Simulation summary

SrLaAg2Ge2 in P-3m1, no. 164 by DFT-PBEsol -> density of electronic states g(E) within roughly 0.4 eV on either side of the Fermi level 0.635 states/eV per atom
Ca2Pd3AgAs4 in P-4m2, no. 115, Cd_{Ag}, 1 out of 4 by r²SCAN+SOC -> density of electronic states g(E) within roughly 0.4 eV on either side of the Fermi level 0.332 states/eV per atom
Y3Ir2RhZn3 in P-62m, no. 189, Pd_{Ir}, dopant: Pd, 25% by DFT-HSE06 -> density of electronic states g(E) within roughly 0.4 eV on either side of the Fermi level 0.422 states/eV per atom
Cr3Si-type V3Pt by vdW-DF3-opt2 -> density of electronic states g(E) within roughly 0.4 eV on either side of the Fermi level 1.259 states/eV per atom
Ba2SrIn in P4mm, no. 99 by MS-PBEl -> density of electronic states g(E) within roughly 0.4 eV on either side of the Fermi level 1.147 states/eV per atom
Y2Ir3AuSi4 in C222, neutral Au vacancy, 40-atom cell by DFT-r2SCAN -> density of electronic states g(E) within roughly 0.4 eV on either side of the Fermi level 0.477 states/eV per atom
Nb2Pd9Bi in P4/mmm, W substituting for Nb, 1 in 4 by vdW-DF-cx -> density of electronic states g(E) within roughly 0.4 eV on either side of the Fermi level 0.826 states/eV per atom
Sr4SbP2 in I-42d, no. 122 by DFT-HSE06 -> density of electronic states g(E) within roughly 0.4 eV on either side of the Fermi level 0.662 states/eV per atom
NiAl2O4 in I41/amd, no. 141, Zn_{Ni}, 1 out of 4 by mBEEF (remark: doubtful: the cells may be in different spin or electronic states, so their differences needn't come from the stated change) -> density of electronic states g(E) within roughly 0.4 eV on either side of the Fermi level 0.102 states/eV per atom, maximum atom-resolved spin moment 1.731 Bohr magnetons
TaWC in P-3m1, no. 164 by MN12-SX -> density of electronic states g(E) within roughly 0.4 eV on either side of the Fermi level 0.269 states/eV per atom
TiNbNi in Ima2, no. 46, V_{Ni}^0, supercell size: 24 atoms by DFT-PBEsol -> density of electronic states g(E) within roughly 0.4 eV on either side of the Fermi level 1.149 states/eV per atom
HfRh6Ge3P in P-6m2, neutral H interstitial, 33-atom cell by DFT-PBEsol -> density of electronic states g(E) within roughly 0.4 eV on either side of the Fermi level 0.452 states/eV per atom
Hf4NbN4 in I4/m, neutral Hf vacancy, 36-atom cell by DFT-HSE06 -> density of electronic states g(E) within roughly 0.4 eV on either side of the Fermi level 0.291 states/eV per atom
Co6SiGe2 in P-62m, no. 189 by DFT-r2SCAN -> density of electronic states g(E) within roughly 0.4 eV on either side of the Fermi level 0.841 states/eV per atom, spin polarisation of the electronic states near the Fermi level -70.03 %, maximum atom-resolved spin moment 1.395 Bohr magnetons
Sn3Ge4Si5 in P1, no. 1, V_{Si}^0 (next to 2 Ge, 1 Si and 1 Sn), supercell size: 24 atoms by rev-vdW-DF2 -> density of electronic states g(E) within roughly 0.4 eV on either side of the Fermi level 0.202 states/eV per atom
Ni5GaAs in P4/mmm, no. 123 by HISS -> density of electronic states g(E) within roughly 0.4 eV on either side of the Fermi level 0.128 states/eV per atom
BaPd3Ga4 in P4/mmm, no. 123, Ba_{i}^0, supercell size: 32 atoms by DFT-r2SCAN -> density of electronic states g(E) within roughly 0.4 eV on either side of the Fermi level 0.435 states/eV per atom
Cu, vanadium substitutional, dopant: V, 6.25% by DFT-HSE06 -> density of electronic states g(E) within roughly 0.4 eV on either side of the Fermi level 0.247 states/eV per atom, spin polarisation of the electronic states near the Fermi level -3.74 %, total spin moment per cell 3.035 Bohr magnetons, maximum atom-resolved spin moment 2.422 Bohr magnetons
Hf3Zr3Ti2N8 in Cm, no. 8, V_{N}^0 (next to 2 Ti and 4 Zr), supercell size: 48 atoms by v2-sregTM -> density of electronic states g(E) within roughly 0.4 eV on either side of the Fermi level 0.377 states/eV per atom
SrZn2GaGe in Fmm2, no. 42 by DFT-r2SCAN -> density of electronic states g(E) within roughly 0.4 eV on either side of the Fermi level 0.223 states/eV per atom
LaThPt4Si4 in C2/m, no. 12 by r²SCAN+SOC -> density of electronic states g(E) within roughly 0.4 eV on either side of the Fermi level 0.520 states/eV per atom
W3MoO8 in Cm, no. 8 by MS-PBEl -> density of electronic states g(E) within roughly 0.4 eV on either side of the Fermi level 0.196 states/eV per atom
Y4SiPTe2 in P2/m, no. 10, In_{Si}, 1 out of 4 by r²SCAN+SOC -> density of electronic states g(E) within roughly 0.4 eV on either side of the Fermi level 0.286 states/eV per atom
Pt3In8Ga in Pm-3m, no. 221, Al_{Pt}, 1 out of 6 by DFT-HSE06 -> density of electronic states g(E) within roughly 0.4 eV on either side of the Fermi level 0.283 states/eV per atom
HfTaFe4 in P-3m1 by DFT-r2SCAN -> density of electronic states g(E) within roughly 0.4 eV on either side of the Fermi level 0.689 states/eV per atom, spin polarisation of the electronic states near the Fermi level 17.63 %, maximum atom-resolved spin moment 2.578 Bohr magnetons
WMoRh2 in Pmm2, no. 25 by DFT-PBEsol -> density of electronic states g(E) within roughly 0.4 eV on either side of the Fermi level 0.765 states/eV per atom
Hf3Co2Ge3 in Cmcm, no. 63 by rVV10 -> density of electronic states g(E) within roughly 0.4 eV on either side of the Fermi level 0.702 states/eV per atom
Sc4RuRh2Sn in R-3m, no. 166, In_{Sn}, 1 out of 4 by BEEF-vdW -> density of electronic states g(E) within roughly 0.4 eV on either side of the Fermi level 0.541 states/eV per atom
HfTaS2Te2 in P3m1, no. 156 by HSE06+D3(BJ) -> density of electronic states g(E) within roughly 0.4 eV on either side of the Fermi level 0.358 states/eV per atom
NbO-type MoN, V_{N}^0, supercell size: 24 atoms by r²SCAN+SOC -> density of electronic states g(E) within roughly 0.4 eV on either side of the Fermi level 0.430 states/eV per atom
Au3In in Pm-3m, neutral In vacancy, 32-atom cell by DFT-HSE06 (remark: doubtful) -> density of electronic states g(E) within roughly 0.4 eV on either side of the Fermi level 0.254 states/eV per atom
YPd3Ga4 in P4/mmm, no. 123, Ag_{Pd} (8-fold site), dopant: Ag, 16.7% by mBEEF -> density of electronic states g(E) within roughly 0.4 eV on either side of the Fermi level 0.440 states/eV per atom